First-principles data

hexagonal KLiSO4, N_O (2-fold site), 1 of 24 replaced; mBEEF; net spin magnetic moment per cell: 1 μB; largest atomic spin magnetic moment: 0.535 μB
HfZr2 (10-10) surface (P6/mmm), 8.6 Å slab; r2SCAN; electron work function: 3.22 eV
Ca3MgPd8 (Cm), neutral Mg-on-Pd antisite (site 3 of 4), 36-atom cell, from the pure elements; r²SCAN+D3(BJ)-ATM; defect formation enthalpy ΔHf: -0.14 eV
MgRuIrGe (F-43m), neutral Ru_Ir, 32-atom simulation cell; revTPSS; mean density of states in a window of roughly ±0.4 eV centred on EF: 0.518 states/eV per atom